DFT results

With HSE, we obtain for the (011) face of MgZn3S4 (No. 6) (terminated by Zn2S2 over MgZnS2, from the bulk band edges) an E_vac − E_VBM of 7.06 eV. Calculations on the (110) face of bismuth nickelate (BiNiO3) (No. 11) (terminated by O over O and 2 Ni, from the bulk band edges) with r2SCAN+U yield an E_vac − E_VBM of 6.91 eV. With r²SCAN, we obtain for the (100) face of CuSnIrS4 (No. 74) (terminated by S over CuIrS2, from the bulk band edges) an E_vac − E_VBM of 6.08 eV. Calculations on the (102) surface of Ag2GaBSe4 (I-4) (ending in Se over Ag2GaBSe, from the bulk band edges) with r²SCAN yield an E_vac − E_VBM of 5.64 eV.